First-principles data

AgBeCl$_{3}$ (P2$_{1}$/c, #14) by r2SCAN+rVV10 -> closest Be–Cl contact distance 1.97 Å, closest Ag–Cl contact distance 2.55 Å
ScPt$_{2}$Zn (Pmmn, #59) by r2SCAN -> closest Pt–Zn contact distance 2.73 Å, closest Sc–Pt contact distance 2.75 Å
CuHgF3 (P-1) by r2SCAN -> closest Cu–F contact distance 1.86 Å, closest Hg–F contact distance 2.25 Å
Ta$_{2}$Nb$_{2}$Pd (I4/mmm, #139) by r2SCAN -> closest Ta–Pd contact distance 2.82 Å, NN Nb–Nb separation 2.83 Å
CsH$_{2}$I$_{3}$ (P$\bar{1}$, #2) by r2SCAN+rVV10 -> closest H–I contact distance 1.65 Å, closest Cs–I contact distance 3.88 Å
Y$_{5}$Si$_{3}$ (I4/mcm, #140) by r2SCAN -> NN Si–Si separation 2.67 Å, closest Y–Si contact distance 2.93 Å
Mg$_{2}$Zr$_{4}$Ti (Cmmm, #65) by r2SCAN -> closest Zr–Ti contact distance 3.06 Å, NN Mg–Mg separation 3.10 Å, NN Zr–Zr separation 3.10 Å
Hf$_{3}$Zr$_{5}$N$_{8}$ (R$\bar{3}$m, #166) by r2SCAN -> closest Hf–N contact distance 2.25 Å, closest Zr–N contact distance 2.28 Å
Ba$_{7}$Hf(BO$_{3}$)$_{6}$ (R$\bar{3}$, #148) by r2SCAN -> closest B–O contact distance 1.37 Å, closest Hf–O contact distance 2.08 Å, closest Ba–O contact distance 2.61 Å
Rh$_{3}$PdSn$_{4}$ (Pm, #6) by r2SCAN -> closest Rh–Sn contact distance 2.62 Å, closest Pd–Sn contact distance 2.67 Å
Ca$_{2}$VN$_{3}$ (C2/c, #15) by r2SCAN -> closest V–N contact distance 1.74 Å, closest Ca–N contact distance 2.42 Å
LuAgW2O8 (C2/m) by r2SCAN -> closest W–O contact distance 1.77 Å, closest Lu–O contact distance 2.25 Å, closest Ag–O contact distance 2.31 Å
Ni$_{12}$Ga$_{3}$Ge (P4/mmm, #123) by r2SCAN -> closest Ni–Ga contact distance 2.50 Å, closest Ni–Ge contact distance 2.50 Å, NN Ni–Ni separation 2.50 Å
Nb$_{2}$AuC (R3m, #160) by r2SCAN -> closest Nb–C contact distance 2.17 Å, closest Nb–Au contact distance 2.90 Å
CoRhPt (C2/m, #12) by r2SCAN -> NN Co–Co separation 2.52 Å, closest Co–Rh contact distance 2.54 Å, closest Co–Pt contact distance 2.61 Å
Pt8GaSi2 (C2/m) by r2SCAN -> closest Pt–Si contact distance 2.39 Å, closest Pt–Ga contact distance 2.46 Å